With HSE06, we obtain for a Mo interstitial defect (Mo_i) in c-boron monoarsenide (charge-neutral) (remark: from a small supercell, whose images affect the defect strongly) a Mo-B bond length (4 nearest B atoms) of 2.14 Å, a Mo–B bond-stretching stiffness for each of the 4 B atoms closest to Mo of 6.0 eV/Å², a Mo-As bond length (6 nearest As atoms) of 2.54 Å and a Mo–As bond-stretching stiffness for each of the 6 As atoms closest to Mo of 9.5 eV/Å².